Simulation summary

- gaseous tricarbonyl(1,3-cyclohexadiene)ruthenium (Ru(chd)(CO)3), Ru atom (bonded to 7 C), in the isolated-molecule limit: r2SCAN ΔSCF on r2SCAN+rVV10 geometries (remark: its lab check passed, but lacked some of these elements; less sure for a transition metal in a compound) core-level Ru 3d5/2 binding-energy shift (relative to Ru bonded to 10 C in gaseous RuCp2) 1.65 eV, initial-state part of the Ru 3d5/2 shift (relative to Ru bonded to 10 C in gaseous RuCp2) 1.96 eV, final-state (screening) part of the Ru 3d5/2 shift (relative to Ru bonded to 10 C in gaseous RuCp2) -0.31 eV
- amorphous mixed oxide of indium, gallium and zinc in the atomic proportions 3:2:1, O atom (neighbours Ga at 1.80 Å (which has 4 O), Ga at 1.84 Å (3 O), Zn at 1.97 Å (4 O); 3.05 Å from the defect) at an O vacancy (charge +1; the missing O was bonded to 1 In, 1 Ga and 1 Zn; nearest metals Ga at 1.9 Å, Zn at 2.5 Å, In at 2.6 Å, In at 3.1 Å and Ga at 3.4 Å): LAK on r2SCAN geometries (remark: a learned potential made the glass; it may ionize in a larger cell; this form is never the stable one in HSE06) site-projected s spin magnetisation (PAW sphere) 0.005 electrons, p component of the local spin magnetization in the PAW sphere 0.041 electrons
- bixbyite indium oxide [Ia3̄, #206], fluorine at the oxygen position (FO), charge state +1: r²SCAN shortest F–In interatomic distance 2.23 Å, bond-stretching force constant k between F and its nearest In neighbor 2.9 eV/Å², d(F–In) for the 2nd closest In atom 2.30 Å, bond-stretching force constant between fluorine and its 2nd closest indium atom 1.6 eV/Å², F–In distance (3rd nearest In atom) 2.36 Å, spring constant for stretching between fluorine and the 3rd closest indium atom 0.7 eV/Å²
- 4H-silicon carbide, nickel at the silicon position (NiSi), Wyckoff 2b site, 4-fold coordinated by C, mean neighbour distance 1.89 Å: r2SCAN with HSE06 band edges (remark: this method missed its lab check) highest stable charge state 2 e, lowest value of q among the stable charge states -2 e
- zinc-blende InAs [F-43m], B on As's site, charge -2: HSE06 (partly with r2SCAN force constants) + T-matrix (remark: not checked against measurements; the defect's scattering is probably a little low; a weak resonance can come from the cell's size) phonon-scattering resonance frequency f_res 2.5 THz
- ZrO₂ + 3.12 at.% Sr (cation basis), orthorhombic Pbca, antipolar, with 1.56% of O sites empty to balance the dopant charge, epitaxial constraint: polar phase (001), biaxial strain +2%, orientation of lowest energy for this phase, 1 SQS, Zr₃₁SrO₆₃: r2SCAN+rVV10 (remark: not checked against measurements) shortest pseudocubic lattice parameter 4.968 Å, median of the three pseudocubic lattice parameters 5.167 Å, long-axis lattice parameter of the pseudocubic cell 5.387 Å
- N,N'-diisopropylacetamidine adsorbed on α-cristobalite SiO2(101) with 4.9 single silanols per nm², coverage 0.61 × 10¹⁴ cm⁻², molecular state: RPBE-D3//r2SCAN+rVV10 (remark: the same calculation in r2SCAN+rVV10 missed its lab check) E_ads (negative for stable adsorption) -1.13 eV
- isolated slab with 8 metal-atom layers built from bulk P21/c Hf₀.₅Zr₀.₅O₂ in the (1̄01) orientation, alternating Hf/Zr planes, 1 extra O in peroxide form per face per 35 Å² cell: r2SCAN+rVV10 (remark: not checked against measurements) relaxation of the metal-layer spacing d_1,2 compared with the bulk crystal (first layer on the side with the higher vacuum energy level) -7.3 %, relaxation of the metal-layer spacing d_2,3 compared with the bulk crystal (first layer on the side with the higher vacuum energy level) 2.8 %, relaxation of the metal-layer spacing d_3,4 compared with the bulk crystal (first layer on the side with the higher vacuum energy level) 0.9 %, relaxation of the metal-layer spacing d_4,5 compared with the bulk crystal (first layer on the side with the higher vacuum energy level) -0.3 %, relaxation of the metal-layer spacing d_5,6 compared with the bulk crystal (first layer on the side with the higher vacuum energy level) 2.1 %, relaxation of the metal-layer spacing d_6,7 compared with the bulk crystal (first layer on the side with the higher vacuum energy level) 1.2 %
- clean Rh(111), Cl atom (bonded to Hf, and to Rh of the surface; one of 3 alike) of intact adsorbed HfCl4, surface coverage 1.01 nm⁻²: RPBE ΔSCF on r2SCAN+rVV10 geometries (remark: not checked against measurements) Cl 2p3/2 binding energy shift relative to Cl bonded to Hf in gas-phase HfCl₄ (work function of the adsorbate-free surface added) -2.65 eV
- clean Si(100)-p(2×2) surface with asymmetric dimers, surface Si atom (bonded to 3 Si, and to N of the adsorbate; 0.5 Å below the adsorbate-free surface's top heavy atom) beside intact adsorbed N2H4, surface coverage 0.85 nm⁻²: r2SCAN on r2SCAN+rVV10 geometries (remark: at best metastable, as a reacted form is lower) Bader charge on Si in the ground state 0.18 e, Bader charge on Si in the core-hole state, including the charge of the hole -0.60 e
- bare Al(111), surface Al atom (bonded to 9 Al, and to O of the adsorbate; level with the adsorbate-free surface's top heavy atom; one of 4 alike) beside reacted O2 (split into 2 × O (on Al)), coverage 0.91 per nm²: PBEsol ΔSCF on r2SCAN+rVV10 geometries (remark: its lab check passed, but had no case like this; other products may be lower) Al 2p3/2 binding energy (referenced to the Fermi level, calibrated to one measured line) 73.07 eV, Al 2p3/2 chemical shift referenced to the substrate's own Al 2p3/2 line 0.43 eV
- hcp Ru(0001) / about 10 Å of melt-quenched Ta / hcp Ru(0001) junction, minimum-energy sample out of 3 small ones, bottom layer first, close-packed directions ∥: LAK + Landauer transport (remark: the same calculation in r2SCAN missed its lab check on sharp joins of pure metals; a learned potential made the glass) specific resistance 2.30 fΩ m², mean electron reflectivity 79.6 %, area-normalised Landauer conductance, G/A 0.3462 ×10¹⁵ S/m²
- scission of surface-bound CCHOH into surface-bound CHC and OH on Ru(0001): non-spin-polarized r2SCAN+rVV10//rev-vdW-DF2 (remark: the same calculation in rev-vdW-DF2 missed its lab check; these minima needn't be the lowest) forward activation energy from the local minimum immediately preceding the transition state 0.634 eV, reverse barrier from the local minimum just after the transition state 1.329 eV
- reaction HfF₂(NH₂)(g) + e⁻ → HfF(NH₂)(g) + F⁻(g): r2SCAN-D4//ωB97X-D3(BJ) (remark: not checked against measurements; the spin-orbit correction may lower a closed shell slightly too much) thermodynamic threshold energy at 0 K 3.74 eV
- clean Mo(110), reaction Mo(NtBu)2(NMe2)2 → Mo(NtBu)2(NMe2)* + NMe2* (Mo(NtBu)2(NMe2)2 = bis(tert-butylimido)bis(dimethylamido)molybdenum) at a full inhibitor layer of butanal (bound by butanal → C4H7O* + ½ H2; 5.9 per nm²), less one molecule per cell,, cell footprint 1.54 nm², gas pressure set to 10 Pa: transition-state theory on rev-vdW-DF2//r2SCAN+rVV10 (remark: not checked against measurements; a structure isn't fully relaxed; from a constrained structure, not a true saddle; the final products' energy is unknown; with estimated vibrations) log10 of net reaction events per site per second at 150 °C, disregarding competing reactions -63.1, log10 of net reaction events per site per second at 250 °C, disregarding competing reactions -52.5, log10 of net reaction events per site per second at 350 °C, disregarding competing reactions -45.2
- fully strained Al₀.₂₅Ga₀.₇₅As on (001) GaAs, As atom (bonded to 4 Ga at 2.45 to 2.46 Å; 0.7 Å into the GaAs from the interface) in a stack: r2SCAN ΔSCF on HSE06 geometries (remark: atoms' shifts narrowly missed their lab check; one small model of the interface; the alloy is an ordered stand-in) As 3d binding energy shift relative to the average inside the GaAs layer 0.01 eV
- zinc oxide, lithium interstitial defect (Liᵢ), charge +1, atom: O with 1 Li at 1.92 Å and 4 Zn at 2.01 to 2.05 Å, 1.9 Å from the defect: HSE06 ΔSCF on r2SCAN geometries (remark: such values missed their lab check) O 1s core-level shift relative to the perfect crystal 0.62 eV
- amorphous indium-zinc oxide (1:3 In:Zn), O atom (bonded to 1 In and 4 Zn at 1.95 to 2.27 Å), defect-free, melt-quenched sample 4: r²SCAN (remark: such values missed their lab check; a learned potential made the glass) ¹⁷O quadrupolar coupling constant C_Q 1.28 MHz, EFG asymmetry parameter η 0.86
- the gas-phase dissociative electron attachment e⁻ + TaO2F → TaO2⁻ + F: PBE0-D3(BJ)//ωB97X-D3(BJ) (remark: not checked against measurements) thermodynamic threshold energy at 0 K 3.76 eV
- gaseous SF3Br, name: bromotrifluorosulfur: ωB97X-D3(BJ) largest F–S–F bond angle 172 degrees
- adsorbed SiH₂Cl₂ on bare Ir(111), coverage 0.98 per nm², reacted: split into SiCl2 (on Ir) and 2 × H (on Ir), 2 Si-H bonds opened: r2SCAN+rVV10 shortest Si-Ir bond length between adsorbate and surface 2.29 Å, shortest Cl-Ir bond length between adsorbate and surface 2.65 Å, shortest H-Ir bond length between adsorbate and surface 1.70 Å
- germanium, vacancy (VGe), at the measured lattice, charge 0, atom: Ge with 3 Ge at 2.52 to 2.53 Å, 2.0 Å from the defect: HSE06 ΔSCF on r2SCAN geometries (remark: such values missed their lab check; the ground state's spin is unsure; one k-point can split like atoms by about 0.3 eV) Ge 2p core-level shift relative to the perfect crystal -0.77 eV
- gaseous HNsBu2, name: di-sec-butylamine: ωB97X-D3(BJ) zero-point energy correction 7.189 eV
- neutral Be atom interacting with a neutral Se atom in vacuum, most stable electronic state found within the spin-unrestricted approach: scalar-relativistic r2SCAN difference between the numbers of majority- and minority-spin electrons at 0.9 Å 0.00, difference between the numbers of majority- and minority-spin electrons at 1 Å 0.00, difference between the numbers of majority- and minority-spin electrons at 1.1 Å 0.00, difference between the numbers of majority- and minority-spin electrons at 1.2 Å 0.00, difference between the numbers of majority- and minority-spin electrons at 1.3 Å 0.00, difference between the numbers of majority- and minority-spin electrons at 1.4 Å 0.00